Sn5Si7 in P3m1 (-0.8% biaxial strain in the (10-10) plane) was studied in LDA, where its volume equals 24.5 Å3/atom.
Within PBEsol, an isolated sheet of Sn4S4Te3Se is found to have a work function of 4.79 eV.
Within PBE, W2MoO9 in Cmmm (+3.38% shear strain between [010] and [100]) is found to have a strain energy per atom of 7.486 meV/atom and a shear stress τ of 4.617 GPa.
In experiments on SiC (3C, F-43m), the smallest direct gap is 6.0 eV (298 K). Within HSE03, 4H-silicon carbide in P63mc, no. 186 (started as P63mc (form 1)) is found to have a calculated min. direct gap of 4.189 eV.
Within r2SCAN, Y6InAlN8 in P-42m is found to have a hole effective mass mh* harmonically averaged over directions of 1.604 m₀.
Within PET-OMat-S (machine-learned potential), TaMoN2 in P3m1 is found to have a volume of 12.6 Å3/atom.
Within PBEsol+D3(BJ), CsLiSnN2 in P-4m2 (-0.5% biaxial strain in the (001) plane) is found to have a hole effective mass mh* harmonically averaged over directions of 1.426 m₀, a strain energy per atom of 0.397 meV/atom and a half-trace of the in-plane stress tensor (compression negative) of -0.714 GPa.
hexagonal PtSb in P63/mmc, no. 194 (on the lattice of NiSb) was studied in PBEsol, where its D(E) averaged from about 0.2 eV below to about 0.2 eV above EF equals 0.303 states/eV per atom and its average electron speed at the Fermi level equals 9.307 10⁵ m/s.